| Compound | Case | Method | Remark | Result |
|---|---|---|---|---|
| gaseous Co(OH) | name: hydroxocobalt | ωB97M-V//ωB97X-D3(BJ) | - | Co 4s weight in the excess-electron MO of the relaxed anion 69 %; O 2p weight in the excess-electron MO of the relaxed anion 8 %; proportion of the added electron's orbital lying outside the occupied shells of the free atoms at the optimized anion geometry 18 %; excess-electron orbital RMS radius (optimised anion) 2.2 Å |
| gaseous Co(EtCp) | name: (ethylcyclopentadienyl)cobalt | ωB97M-V//ωB97X-D3(BJ) | - | Co 4s weight in the excess-electron MO of the relaxed anion 72 %; proportion of the added electron's orbital lying outside the occupied shells of the free atoms at the optimized anion geometry 24 %; excess-electron orbital RMS radius (optimised anion) 2.4 Å |
| gaseous Co(tBu-dad) | name: (1,4-di-tert-butyl-1,4-diazabutadiene)cobalt | ωB97M-V//ωB97X-D3(BJ) | a ground state's spin is unsure | Co 4s weight in the excess-electron MO of the relaxed anion 60 %; N 2p weight in the excess-electron MO of the relaxed anion 5 %; N 2s weight in the excess-electron MO of the relaxed anion 4 %; proportion of the added electron's orbital lying outside the occupied shells of the free atoms at the optimized anion geometry 25 %; excess-electron orbital RMS radius (optimised anion) 2.1 Å |